Computed values

At the HSE06 level, monoclinic (P21/c) Hf0.5Zr0.5O2 with B on 12.5% of the cation sites and compensating vacancies on 3.12% of the O sites (stress-free, one quasi-random Hf14Zr14B4O62 cell) (remark: not checked against measurements) shows a calculated energy band gap (counting any defect levels) of 5.5 eV.
At the r2SCAN level, an In atom (with a share of the trapped electrons; neighbours O at 2.12, 2.33 and 2.40 Å; H at 2.43 Å; nearest metal In at 2.84 Å; 1.89 Å from the defect) at an O vacancy holding one H (charge -1; as H on metal; the missing O was bonded to 3 In and 1 Zn; nearest metals In at 1.9 Å, Zn at 2.3 Å, In at 2.3 Å, In at 2.5 Å and In at 3.7 Å) in amorphous In-Ga-Zn oxide (In:Ga:Zn = 5:1:3) (remark: such values missed their lab check, which had only other elements; a learned potential made the glass; it may ionize in a larger cell; metals trap two of the electrons, and in HSE06 such forms are almost never as stable as charge +1) shows a C_Q (e²qQ/h) of ¹¹⁵In of -412 MHz and a quadrupolar asymmetry parameter ηQ of 0.57.
At the ωB97M-V/SMD//B3LYP-D4 level, Ge–Ge bond cleavage in the SiGe cluster model GeH(SiH3)2-GeH3 by HF2⁻ in aqueous solution (3 further explicit waters, etchant at 1 mol/L, an alternative to the lowest path found, direct path with no adduct) (remark: this method missed its lab check; ωB97M-V's barriers for Ge and SiGe are far above those from measured etch rates) shows a largest free energy barrier at 25 °C measured from the reactants or any preceding minimum of 167.6 kJ/mol.
At the ωB97M-V/SMD//B3LYP-D4 with 12 explicit outer waters level, the aqueous equilibrium [TeF(OH)3(H2O)] + HF ⇌ [TeF2(OH)2(H2O)] + H2O (remark: not checked against measurements, and ωB97M-V/SMD's mean absolute error on binding constants is 1.8 log units) shows a logarithmic equilibrium constant log K at 25 °C of 4.1 and a standard Gibbs free energy of reaction at 25 °C of -23.5 kJ/mol.
At the ωB97M-V without VV10//ωB97X-D3(BJ) level, gaseous IrMeCl2 (name: dichloro(methyl)iridium) (remark: not checked against measurements) shows a static electronic polarizability (αxx + αyy + αzz)/3 of 12.4 Å^3.
According to r2SCAN, an O atom (bonded to 1 In and 2 Ga; 2.72 Å from the defect) at interstitial H (charge -1; as H on metal; nearest metals Ga at 1.6 Å, Ga at 2.2 Å, In at 2.2 Å, Ga at 2.8 Å and Zn at 3.0 Å) in amorphous InGaZnO4 (cooled at 270 K/ps) (remark: not checked against measurements; a learned potential made the glass; usually not the lowest form at this charge; without the cell's charged background, about 0.2 eV higher per unit of positive charge; with the core hole its sign may differ) has an initial-state oxygen 1s core-electron binding energy minus its mean value in the film without defects of -0.16 eV and a defect-induced initial-state shift in the O 1s binding energy of the same atom of -0.22 eV.
At the CCSD(T)//ωB97X-D3(BJ) level, the gas-phase dissociative electron attachment e⁻ + AlMe(OH2) → Al(OH2)⁻ (rearranged) + CH3 (remark: not checked against measurements) shows a thermochemical reaction threshold ΔE(0 K) of 0.16 eV.
According to ωB97X-D3(BJ), gaseous SiCl3(OH) (name: trichloro(hydroxy)silane) has a maximum Cl–Si–O valence angle of 111 °.
According to rev-vdW-DF2, the reaction iPr-amd* + H2O2* → HiPr-amd* + OOH* on Cu(111) (HiPr-amd: N,N'-diisopropylacetamidine, iPr-amd: N,N'-diisopropylacetamidinate) (remark: not checked against measurements) has an energy change of the surface reaction, each species adsorbed on its own of -0.29 eV.
According to r2SCAN+rVV10, a surface Ni atom (bonded to 4 Si, and to C of the adsorbate; 0.3 Å above the adsorbate-free surface's top heavy atom) beside reacted Cr(CO)6 (split into C5CrO5 (on Ni and Si) and CO (on Ni)) on clean (010)-oriented NiSi surface (Pnma convention, b shorter than a and c) (coverage 0.89 per nm²) (remark: the thin slab distorts; the surface is metastable, as it has a lower form; other products may be lower) has a minimum Ni–Si bond length of 2.26 Å, a d_max(Ni–Si) of 2.39 Å and a r(Ni_surf–C_ads) of 1.98 Å.
At the optB88-vdW//rev-vdW-DF2 level, CH3N(CH2)CH2* → CH3NCH2* + CH2* on Al/Sc-terminated Al3Sc(111) (remark: the same calculation in rev-vdW-DF2 missed its lab check) shows an activation barrier relative to the adsorbed reactant of 1.18 eV.
At the BEEF-vdW on rescaled rev-vdW-DF2 geometries level, the Al-terminated γ-TiAl(110) surface with one topmost-layer Al atom replaced by Si (indices of the four-atom cell) (remark: the same calculation in rev-vdW-DF2 missed its lab check on pure metals) shows an energy to replace one aluminum atom with silicon using the elemental solids as reservoirs of -0.40 eV and an impurity segregation energy, E(this site) − E(same site type 5.5 Å deep) of -0.08 eV.
At the r2SCAN+rVV10//rev-vdW-DF2 level, the bond scission of adsorbed Co(CO)3(NO) that gives Co(CO)3* and NO* on the Si-terminated (111) surface of CoSi2 (remark: this method puts whole depositions too far uphill) shows an energy change of the surface reaction, each species adsorbed on its own of -1.46 eV.
At the scalar-relativistic Hartree-Fock level, an isolated pair of neutral B and Hf atoms (lowest electronic state found, relative to the separate atoms) (remark: not checked against measurements) shows an interaction energy at a separation of 0.15 Å of 10611.6 eV, an interaction energy at a separation of 0.2 Å of 5840.6 eV, an interaction energy at a separation of 0.25 Å of 3537.5 eV, an interaction energy at a separation of 0.3 Å of 2302.2 eV, an interaction energy at a separation of 0.35 Å of 1563.3 eV and an interaction energy at a separation of 0.4 Å of 1088.0 eV.
According to ωB97M-V//ωB97X-D3(BJ), the gas-phase dissociation CH2FCF2 → CF2 + CH2F (parent molecule: 1,1,2-trifluoroethyl radical) (remark: not checked against measurements) has a bond dissociation energy (BDE) at 0 K of 2.34 eV.
At the r2SCAN+rVV10//rev-vdW-DF2 level, the elementary step SiHI2* + * → SiHI* + I* on TaSi2(10-12) with Si termination (remark: the same calculation in rev-vdW-DF2 missed its lab check; no saddle, as the path falls straight to the products) shows a proposed-path barrier height above the adsorbed initial state of 0.07 eV.
At the harmonic transition-state theory on optB88-vdW//rev-vdW-DF2 level, the reaction AlCpCl2* → AlCl2* + (Cp)* on Al-terminated Al3Ta(110) (remark: the same calculation in rev-vdW-DF2 missed its lab check on barriers; the saddle has no imaginary mode on a rigid slab) shows a log10 of the forward rate coefficient in s⁻¹ at 200 °C of 6.6, a log10 of the forward rate coefficient in s⁻¹ at 300 °C of 7.7, a log10 of the forward rate coefficient in s⁻¹ at 400 °C of 8.5, a lg(k_rev/s⁻¹) at 300 °C, site-normalised, unit coverages of 10.6 and a log10 of the fraction of gas-phase collisions with the surface that lead to reaction at 300 °C of 0.0.
At the r2SCAN on r2SCAN+rVV10 geometries level, one Kr atom in non-crystalline silicon oxycarbide containing 9 atom % C but no H (simulation cell Si42C10O64) (at one cell's bottleneck, in a ring of 10 Si, 1 C and 9 O atoms, centred 2.31 Å from the nearest atom of the undisturbed glass, closest contact Kr to O 2.62 Å) (remark: not checked against measurements; the glass is a bond-switching model) shows an energy barrier for permeation from the gas phase to the highest saddle point on the most favourable path through the glass of 1.63 eV and an overall diffusion barrier along the optimal minimum-energy path (MEP) through the glass, referenced to the lowest-energy site of 1.73 eV.
At the r2SCAN-D4//PBE0-D3(BJ) level, the gas-phase reaction ZrBr2 → ZrBr + Br (remark: not checked against measurements; a ground state's spin is unsure; spin-orbit coupling is treated only roughly) shows a bond strength as the dissociation enthalpy at T = 298 K of 448.3 kJ/mol.
According to HSE06 on r2SCAN geometries, a Zn atom (bonded to 4 O; 3.03 Å from the defect) (the higher in coupling of 2 such) at interstitial H (charge -1; as H on metal; nearest metals Ga at 1.6 Å, Zn at 2.6 Å, Zn at 2.9 Å, Zn at 3.0 Å and Zn at 3.0 Å) in amorphous indium gallium zinc oxide with an atomic ratio of In:Ga:Zn = 1:1:4 (remark: such values missed their lab check; a learned potential made the glass; usually not the lowest form at this charge) has an electric quadrupole interaction constant C_Q(⁶⁷Zn) of 13.7 MHz.
At the HSE06 level, Ag on Ge's site in rutile GeO2 (P42/mnm) (in its lowest form at each charge) (remark: not checked against measurements) shows a minimum principal component of the elastic dipole tensor, charge state +1, Fermi level at the valence band maximum (positive for expansion) of 5.4 eV, an elastic dipole tensor, middle principal component, q = +1, EF at VBM, positive if the defect expands the lattice of 8.6 eV and a maximum eigenvalue of the elastic dipole tensor Pij for q = +1 and EF = E_VBM (positive = expansive) of 12.4 eV.
At the HSE06-D3(BJ)//r2SCAN+rVV10 level, the reaction In(CH3)3(g) + NH2* → NH(In(CH3)2)* + CH4(g) (exchange with a surface group; the two bonds swap partners) at a surface Ga atom on GaN (10-10) surface, otherwise clean (a neighbouring N bears H, 1.32 nm² cell) (remark: not checked against measurements; a lower path may exist; other bonds change too) shows an energy barrier measured from the start of the path of 2.05 eV, an apparent activation energy (TS relative to the separated reactants) of -0.02 eV and a reverse activation energy from the adsorbed products of 2.51 eV.
At the B2GP-PLYP-D3(BJ)//ωB97X-D3(BJ) level, the gas-phase dissociative ionization e⁻ + B(OMe)3 → B(OMe)2 + OCH3⁺ (rearranged) + 2 e⁻ (remark: not checked against measurements) shows a thermochemical reaction threshold ΔE(0 K) of 12.89 eV.
According to HSE06, an Al atom (bonded to 5 O at 1.81 to 1.97 Å; 2.3 Å into the amorphous Al2O3 from the interface) in a stack of orthorhombic HfO2(100) on amorphous Al2O3 (remark: one small model of the interface) has an IAO partial charge on Al in the ground state of 1.32 e.
At the one-shot HSE06 on r2SCAN+rVV10 orbitals and geometries level, a substrate-free ZrO2 film with a thickness of 8 cation layers, cut parallel to the (101) plane of the polar Pca21 crystal (polar axis c, with 3 × (O added as a peroxide) on each face per 37 Å² cell) (remark: not checked against measurements; includes the effect of the field from its faces' net charge) shows a slab energy in excess of the bulk crystal and free O2 at 0 K, divided by the total area of both surfaces of 2.290 J m-2, a ΔE vs. bulk m-phase (P21/c) and free O2 at 0 K of 724.9 meV per cation and a chemisorption energy per O from O2 as a peroxo species on the bare film (negative when favoured) of 0.394 eV.
At the RPBE//rev-vdW-DF2 level, the reaction H2* + F* → HF* + H* on Ru(0001) (remark: not checked against measurements) shows an energy change of the surface reaction, each species adsorbed on its own of -0.09 eV.
At the LAK + Boltzmann transport with a constant mean free path level, YNiGa4 (Cmcm) (r2SCAN structure, axes a < c < b) (remark: not checked against measurements) shows a relative resistivity change in a transverse magnetic field (orbital effect, averaged over three axes, B times mean free path of 100 T nm) of 2.5 %, a relative resistivity change in a transverse magnetic field (orbital effect, averaged over three axes, B times mean free path of 1000 T nm) of 50 %, an ordinary (orbital) longitudinal magnetoresistance averaged over three axes at a field–mean-free-path product of 100 T nm of 1.3 % and an ordinary (orbital) longitudinal magnetoresistance averaged over three axes at a field–mean-free-path product of 1000 T nm of 20 %.
At the r2SCAN level, InP (F-43m) (in shear on (110) along [001], other stresses relaxed) shows a change in volume when sheared to 21% strain of -0.3 %, a change in volume when sheared to 24.5% strain of -0.5 %, a change in volume when sheared to 26.2% strain of -0.8 %, a change in volume when sheared to 27.1% strain of -1.1 % and a change in volume when sheared to 28% strain of -2.2 %.
According to r2SCAN, an O atom (bonded to 3 Ga; 2.72 Å from the defect) at interstitial H (charge +1; as a hydroxyl; nearest metals Ga at 2.4 Å, Ga at 2.6 Å, Ga at 2.6 Å, Ga at 3.1 Å and Ga at 3.4 Å) in amorphous Ga2O3 (remark: not checked against measurements; a learned potential made the glass; includes a lasting rearrangement of the glass; without the cell's charged background, about 0.2 eV higher per unit of positive charge; with the core hole its sign may differ) has an initial-state oxygen 1s core-electron binding energy minus its mean value in the film without defects of 0.25 eV and a defect-induced initial-state shift in the O 1s binding energy of the same atom of 0.12 eV.
According to optB88-vdW//rev-vdW-DF2, the reaction Ni(tmeda)Cl2* + SiI3* → Ni(tmeda)Cl* + SiClI3* on Ni-terminated δ-Ni2Si(100) (axes b < a < c) (tmeda: tetramethylethylenediamine) (remark: the same calculation in rev-vdW-DF2 missed its lab check; close to its periodic image, so may depend on the cell's size; only an estimate, as no saddle converged; further bonds break past the saddle) has a transition-state energy relative to the separately adsorbed reactants of 0.81 eV.
According to HSE06 + Boltzmann transport with a constant mean free path, D019 La3Al (r2SCAN structure) (remark: the same calculation in r2SCAN missed its lab check) has a Hall carrier concentration nH at 295 K (from the magnitude of the mean RH) of 5.23 ×10²² cm⁻³ and a Hall mobility at 295 K normalized to a 1 nm mean free path of 0.783 cm2/V·s.
According to r2SCAN, O-vacancy defect near the interface of an amorphous Al2O3 film on amorphous InGaZn4O7 (2.2 Å into the amorphous InGaZn4O7 from interface 1, total charge +2, reaction: H in the O vacancy + H on a nearby anion → the vacancy + H2) (remark: one path at one site in one model; not checked against measurements) has a reverse energy barrier of 0.25 eV.